{"formula": "t-phase (P42/nmc) ZrO2 with La and Gd dopants on 3.12% and 3.12% of the cation sites and compensating vacancies on 1.56% of the O sublattice", "case": "zero stress, one Zr30LaGdO63 special quasirandom structure (SQS)", "xc": "r²SCAN+rVV10", "remark": "not checked against measurements", "shortest cell edge in the pseudocubic setting [Å]": 5.110, "intermediate pseudocubic lattice parameter [Å]": 5.114, "largest of the three pseudocubic cell lengths [Å]": 5.211}
{"formula": "amorphous In-Ga-Zn oxide (In:Ga:Zn = 2:1:1)", "case": "In atom (bonded to 5 O; 3.42 Å from the defect) at an O vacancy (charge +2; the missing O was bonded to 2 In and 1 Ga; nearest metals In at 2.2 Å, Ga at 2.9 Å, Zn at 3.2 Å, In at 3.4 Å and Ga at 3.8 Å)", "xc": "HSE06 on r²SCAN geometries", "remark": "such values missed their lab check, which had only other elements; a learned potential made the glass", "QCC C_Q for In-115 [MHz]": -406}
{"formula": "scandium trialuminide (Al3Sc)", "sg": "No. 221", "case": "randomly located carbon interstitial defects (C_i), c = 2.9/100 per lattice site", "xc": "PBEsol", "RMS atomic displacement from lattice sites [Å]": 0.05, "largest principal strain against the perfect crystal at equal volume (in any cell, uncertain by up to 2 points) [%]": 0.5, "average interstitial–Al coordination number": 4, "average interstitial–Sc coordination number": 2}
{"formula": "nickel monoaluminide (NiAl)", "sg": "No. 221", "case": "interstitial C (C(i)) diffusion", "xc": "RPBE + harmonic transition-state theory on rescaled r²SCAN geometries and vibrations", "remark": "not checked against measurements", "log10 diffusivity (m²/s, T = 100 °C)": -11.6, "log10 diffusivity (m²/s, T = 400 °C)": -9.5, "log10 diffusivity (m²/s, T = 800 °C)": -8.4, "diffusion activation energy Q (from the slope of the Arrhenius plot at 400 °C) [eV]": 0.37, "log10 of the diffusion pre-exponential factor D0 (m²/s) at 400 °C": -6.7}
{"formula": "amorphous In-Zn oxide (In:Zn = 1:5)", "case": "Zn atom (bonded to 4 O; to 5 O without the defect; 2.06 Å from the defect) at an O vacancy (charge 0; the missing O was bonded to 4 Zn; nearest metals Zn at 1.7 Å, Zn at 1.9 Å, Zn at 2.1 Å, Zn at 2.8 Å and Zn at 2.9 Å)", "xc": "HSE06 on r²SCAN geometries", "remark": "such values missed their lab check; a learned potential made the glass; it may ionize in a larger cell", "C_Q (e²qQ/h) of ⁶⁷Zn [MHz]": -12.8}
{"formula": "single Ru atom on freestanding monolayer 1H-MoS2 with an O_S substitutional defect in the upper face", "case": "adsorption from the upper side, relaxed", "xc": "r²SCAN+rVV10", "QB(Ru) [e]": 0.50, "Hirshfeld spin moment of Ru [μ_B]": 1.50, "net magnetic moment (spin) [μ_B]": 2, "nearest-neighbor Ru–O distance [Å]": 2.21, "nearest-neighbor Ru–S distance [Å]": 2.24, "nearest-neighbor Ru–Mo distance [Å]": 2.62}
{"formula": "wurtzite GaN alloyed with Mg and Mo at 6.25% and 2.08% of the cation sites, respectively", "case": "fully relaxed, single Ga44Mg3MoN48 SQS, single domain", "xc": "HSE06", "remark": "not checked against measurements", "piezoelectric tensor component e33 [C/m²]": 0.79, "piezoelectric tensor component e31 [C/m²]": -0.43, "piezoelectric tensor component e15 [C/m²]": -0.27, "clamped-film piezoelectric coefficient e31,f [C/m²]": -0.63}
{"formula": "free pair of neutral sodium and yttrium atoms", "case": "lowest state found, E_int/Vnn, with Vnn the nuclear repulsion energy", "xc": "scalar-relativistic r²SCAN", "remark": "not checked against measurements", "screening function at r = 0.5 Å": 0.0726, "screening function at r = 0.6 Å": 0.0498, "screening function at r = 0.7 Å": 0.0339, "screening function at r = 0.8 Å": 0.0239, "screening function at r = 0.9 Å": 0.0176, "screening function at r = 1 Å": 0.0134}
{"formula": "Si(100)-(2×1), with one Cl on each dimer atom", "case": "reaction aniline → NHPh* + H* (by N-H scission, opening one of the surface's Si-Si bonds), 1.18 nm² cell, gas at 10 Pa", "xc": "transition-state theory on HSE06-D3(BJ)//r²SCAN+rVV10", "remark": "r2SCAN+rVV10 missed its lab check on sticking probabilities; the product can fall back, so it assumes a further step that takes 1 s; with estimated vibrations", "log10(net TOF / s⁻¹) at 150 °C, without competing reactions": -15.5, "log10(net TOF / s⁻¹) at 250 °C, without competing reactions": -15.2, "log10(net TOF / s⁻¹) at 350 °C, without competing reactions": -15.1, "log10(net TOF / s⁻¹) at 450 °C, without competing reactions": -14.9}
{"formula": "the gas-phase dissociation (SiH2O)3 → H5O3Si3 (SMILES O1[SiH]O[SiH2]O[SiH2]1) + H", "case": "parent molecule: cyclotrisiloxane", "xc": "PBE0-D3(BJ)//ωB97X-D3(BJ)", "remark": "not checked against measurements", "ΔE_diss(0 K) [eV]": 3.81}
{"formula": "polar orthorhombic (Pca21) Hf0.5Zr0.5O2 with Ga on 12.5% of the cation sites and compensating vacancies on 3.12% of the O sites", "case": "stress-free, one quasi-random Hf14Zr14Ga4O62 cell, lowest unconstrained path found for polarization reversal in 32 formula units", "xc": "PBEsol", "remark": "not checked against measurements", "ΔEsw (switching barrier) [meV per formula unit]": 58.6}
{"formula": "single Au adatom at a B-type step on Au(111)", "xc": "transition-state theory on PBEsol with r²SCAN+rVV10's prefactor", "remark": "the same calculation in r2SCAN+rVV10 missed its lab check on barriers; the prefactor is assumed, and may be tenfold off", "step-down rate per path via exchange with a step-edge atom at 25 °C [s⁻¹]": 510000, "step-down rate per path via exchange with a step-edge atom at 100 °C [s⁻¹]": 9.9e+06, "step-down rate per path via exchange with a step-edge atom at 250 °C [s⁻¹]": 2.9e+08, "step-down rate per path via exchange with a step-edge atom at 400 °C [s⁻¹]": 1.9e+09}
{"formula": "free pair of neutral sodium and potassium atoms", "case": "energetically most favorable electronic state identified", "xc": "scalar-relativistic r²SCAN", "energy of the second-lowest electron configuration found relative to the lowest at r = 1 Å [eV]": 0.92, "energy of the second-lowest electron configuration found relative to the lowest at r = 2.4 Å [eV]": 0.98, "energy of the second-lowest electron configuration found relative to the lowest at r = 2.6 Å [eV]": 0.94, "energy of the second-lowest electron configuration found relative to the lowest at r = 2.8 Å [eV]": 0.90}
{"formula": "α-cristobalite SiO2(101) with 4.9 single silanols per nm²", "case": "surface O atom (bonded to Si, and to Hf of the adsorbate; 0.3 Å below the adsorbate-free surface's top heavy atom) beside the adsorbed product of the step O-H* + HfI4 → O-HfI3* + HI, coverage 0.61 per nm²", "xc": "PBEsol ΔSCF on r²SCAN+rVV10 geometries", "remark": "its lab check passed, but had no case like this; the product may have lower forms", "O 1s BE (vs. E_vac of the adsorbate-free surface, one-point calibration to experiment) [eV]": 537.14, "XPS chemical shift of O 1s from the substrate component [eV]": -0.80}
{"formula": "a free-standing (-101) film of 8 cation layers cut from monoclinic (P21/c) HfO2", "case": "with 5 H2O taken up on each face per 35 Å² cell", "xc": "r²SCAN+rVV10", "remark": "not checked against measurements; some molecules are loosely bound and turn easily; sensitive to the arrangement of H", "deviation of the cation interplanar spacing d_7,8 from its bulk value (planes indexed from the higher-vacuum-level surface) [%]": -4.6}
{"formula": "amorphous InGaZnO4 of low density (5.24 g/cm³)", "case": "O atom (bonded to 2 In and 2 Zn; 2.63 Å from the defect) at interstitial H (charge +1; as a hydroxyl; nearest metals Zn at 2.4 Å, Zn at 2.4 Å, In at 2.7 Å, In at 2.7 Å and In at 2.7 Å)", "xc": "HSE06 on r²SCAN geometries", "remark": "such values missed their lab check; a learned potential made the glass", "oxygen-17 quadrupolar coupling C_Q [MHz]": -1.26}